Task: estimate the r2SCAN+rVV10 with HSE06 band edges result for LaMg3 (111) on WS2 (0001) (remark: this method failed a lab check: a barrier's change between two metals on one substrate).
Answer: n-type Schottky barrier height 0.428 eV and p-type Schottky barrier height 1.08 eV

Q: What does r²SCAN give for Mg2ZnSeS2 [Cmc21]?
A: The magnetic moment is 0.00 μ_B/atom.

Task: estimate the HSE06 with spin-orbit coupling where it matters, over all directions result for In2MgN2S2Zn [Pca21, orthorhombic] (carriers: electrons).
Answer: conduction-band effective mass 0.22 m₀

Task: estimate the r²SCAN result for InNSZn [Pca21, orthorhombic].
Answer: modulus of rigidity 44 GPa and Young's modulus (Y) 116 GPa

Task: estimate the PBEsol result for W6RuC7 [P-6m2].
Answer: modulus of rigidity 267 GPa and Young's modulus (Y) 657 GPa

Q: What does r2SCAN+rVV10 with HSE06 band edges give for 1L-HfSSe/1L-WSSe?
A: The ΔEc (top layer relative to the bottom layer) is -1.44 eV.

Q: What does r2SCAN+rVV10 give for a film of Rh (001) on HfGeO4 (001) (remark: this method failed a lab check: a work of adhesion's change between two substrates)?
A: The work of separation (WoS) is 1.59 J m⁻², the effective work of adhesion min(W_sep, 2γ_metal) is 1.59 J m⁻² and the angle of contact is 119 degrees.

Task: estimate the HSE06 with spin–orbit coupling result for the In0.375Ga0.625As0.9375Sb0.0625/AlxGa1−xAs (x = 0.4375) heterojunction, coherently strained to (001)-oriented GaAs.
Answer: ΔEc (second layer relative to the first layer) 0.700 eV, ΔEv (first layer relative to the second layer) 0.516 eV, calculated Eg(first layer) 0.699 eV and calculated Eg(second layer) 1.92 eV

Task: estimate the r²SCAN result for Al2O3 with a CoTa metal gate (remark: a learned potential made the glass).
Answer: work function of the separated electrode 4.02 eV and unrelaxed W_sep 2.56 J m⁻²

Q: What does r2SCAN+rVV10 with HSE06 band edges give for NaBr (100) on top of CuBr (110)?
A: The ΔEv (film relative to the substrate) is -1.68 eV and the ΔEc (film relative to the substrate) is 1.47 eV.

Q: What does r2SCAN+rVV10 give for As2Te3 (100) grown on cubic SrZrO3 (100)?
A: The shortest film–substrate distance is 2.05 Å and the interfacial dipole is 1.35 eV.

Q: What does r²SCAN give for delafossite CuGaO2 [R-3m, rhombohedral]?
A: The magnetic moment is 0.00 μ_B/atom.

Q: What does HSE06 with spin–orbit coupling give for the Ge/Si1−xGex (x = 0.25) heterojunction, coherently strained to (001)-oriented Si?
A: The ΔEc (second layer relative to the first layer) is -0.316 eV, the ΔEv (first layer relative to the second layer) is 0.796 eV, the calculated Eg(first layer) is 0.455 eV and the calculated Eg(second layer) is 0.935 eV.

Q: What does r²SCAN give for B4MoTi [P6/mmm, hexagonal]?
A: The D_calc is 6.03 g/cm3, the energy above the lowest-energy combination of other phases is 71 meV per atom, the E_coh is 6.56 eV/atom and the DOS at EF is 0.36 per eV per atom.

Task: estimate the r2SCAN+rVV10 result for β-W (111) grown on YVO4 (100).
Answer: shortest film–substrate distance 1.95 Å and interfacial dipole -0.282 eV

Q: What does r2SCAN+rVV10 with HSE06 band edges give for monolayer PtSe2 on IrO2(110) (remark: this method failed a lab check: a barrier's change between two contacts, against spectra)?
A: The n-type Schottky barrier height is 0.846 eV and the p-type Schottky barrier height is 0.896 eV.